DFT results

At the r2SCAN level, the (101) face of Ba1 F1 P1 Zn1 (space group P4/nmm, no. 129) shows a surface formation energy of 0.62 J/m².
At the r2SCAN level, the (121) face of ordered ZnGe0.5Si0.5As2 (space group I-4, no. 82) shows a surface formation energy of 0.85 J/m².
According to r²SCAN+rVV10, the (10-11) surface of 1T-GeTe2 (space group P-3m1) has a surface formation energy of 0.28 J/m².
At the r²SCAN+rVV10 level, the (100) face of Hg1 Rb2 Sn1 Te4 (space group I-42m, no. 121) shows a surface formation energy of 0.31 J/m².
According to r²SCAN+rVV10, the (321) face of Bi2 La2 Rh3 (space group I213, no. 199) has a surface formation energy of 1.04 J/m².
According to r2SCAN, the (10-12) face of S3 Sc2 Y1 (space group P-3m1, no. 164) has a surface formation energy of 0.59 J/m².
According to r²SCAN+rVV10, the (103) face of Al1 Bi1 Cl4 Se1 (space group I-4, no. 82) has a surface formation energy of 0.21 J/m².
According to r²SCAN+rVV10, the (100) surface of PbSe (space group Pm-3m) has a surface formation energy of 0.84 J/m².